With HSE06+SOC, we obtain for negative charge carriers (e⁻) in CaInF5 (C2/c) a maximum power factor per unit relaxation time (PF/τ) at 300 K of 3.3 ×10¹⁰ W/(m K² s), a maximum power factor per unit relaxation time (PF/τ) at 600 K of 9.1 ×10¹⁰ W/(m K² s) and a maximum power factor per unit relaxation time (PF/τ) at 900 K of 16 ×10¹⁰ W/(m K² s).